At the PBEsol level, B2 La1 Ni8 Sr1 (space group #191) shows a formation energy of -0.34 eV/atom. At the rev-vdW-DF2 level, ZrTe3 (space group P21/m) shows a formation energy of -0.72 eV/atom. According to r2SCAN, ordered Ba$_{0.875}$Sr$_{0.125}$Ga$_{4}$O$_{7}$ (space group C2) has a formation energy of -2.29 eV/atom. According to r2SCAN, Pd$_{9}$Te$_{4}$ (space group P2$_{1}$/c) has a formation energy of -0.32 eV/atom. According to HSE06, Sr$_{2}$CdO$_{3}$ (space group Cmcm) has a formation energy of -2.15 eV/atom. According to r2SCAN, CaCuBi (space group P63/mmc) has a formation energy of -0.57 eV/atom. According to r2SCAN, Ho$_{2}$AuZn$_{16}$ (space group R3m) has a formation energy of -0.30 eV/atom. At the r2SCAN+rVV10 level, CdIn$_{4}$P$_{4}$Se (space group R3m) shows a formation energy of -0.42 eV/atom.